Simulation summary

## α-cristobalite SiO2 (101) with silanol number α_OH = 4.9 nm⁻² (single silanols), C atom (in C4H11GaN2; bonded to 3 H and N; one of 3 alike) of the adsorbed product of the step O-Ga(NMe2)2* + H → O-Ga(NMe2)(NMeCH2)* + H2 (earlier: Ga(NMe2)3 monomer binds at O-H and loses NMe2 as HNMe2), coverage 0.61 per nm²
r2SCAN+rVV10 results
remark: the product may have lower forms
shortest C–H bond: 1.09 angstrom
longest C–H bond: 1.10 angstrom
bond length d(C-N): 1.47 angstrom
height above the topmost non-hydrogen atom of the adsorbate-free surface: 2.8 angstrom

## clean surface of Al2O3 in the amorphous phase, C atom (bonded to 3 H and Al; one of 2 alike) of intact adsorbed AlMe3, coverage 0.90 per nm²
r2SCAN+rVV10 results
remark: one small patch, and a learned potential made the glass; at best metastable, as a reacted form is lower
shortest C–H bond: 1.09 angstrom
longest C–H bond: 1.10 angstrom
bond length d(C-Al): 1.95 angstrom
height above the topmost non-hydrogen atom of the adsorbate-free surface: 2.5 angstrom

## bare TiSi2 (001) substrate (C54 phase), C atom (in C3H9Si; bonded to 3 H and Si, and to Ti of the surface) of reacted SiMe3(OMe) (split into C3H9Si (on Si and Ti) and CH3O (on Ti)), coverage 0.64 per nm²
r2SCAN+rVV10 results
remark: the thin slab distorts; the surface is metastable, as it has a lower form; other products may be lower
shortest C–H bond: 1.09 angstrom
longest C–H bond: 1.11 angstrom
bond length d(C-Si): 1.93 angstrom
carbon–titanium bond distance to the surface: 2.59 angstrom
height above the topmost non-hydrogen atom of the adsorbate-free surface: 2.6 angstrom

## clean Mo(110) surface, C atom (bonded to 3 H and C) of intact adsorbed BuPO3H2, coverage 0.65 per nm²
r2SCAN+rVV10 results
shortest C–H bond: 1.09 angstrom
longest C–H bond: 1.10 angstrom
C–C bond length: 1.52 angstrom
height above the topmost non-hydrogen atom of the adsorbate-free surface: 3.7 angstrom

## clean m-HfO2(-111), C atom (in C4H10Ga; bonded to 3 H and C; 2.2 Å above the adsorbate-free surface's top heavy atom) of the adsorbed product of the step GaEt3 → GaEt2* + Et*, coverage 0.76 per nm²
r2SCAN+rVV10 results
remark: the product may have lower forms
shortest C–H bond: 1.09 angstrom
longest C–H bond: 1.10 angstrom
C–C bond length: 1.53 angstrom

## clean W(110) surface, C atom (bonded to 2 H, C and Zn, and to W of the surface) of intact adsorbed ZnEt2, coverage 0.88 per nm²
r2SCAN+rVV10 results
remark: at best metastable, as a reacted form is lower
shortest C–H bond: 1.10 angstrom
longest C–H bond: 1.12 angstrom
C–C bond length: 1.52 angstrom
bond length d(C-Zn): 2.25 angstrom
carbon–tungsten bond distance to the surface: 2.34 angstrom
height above the topmost non-hydrogen atom of the adsorbate-free surface: 2.4 angstrom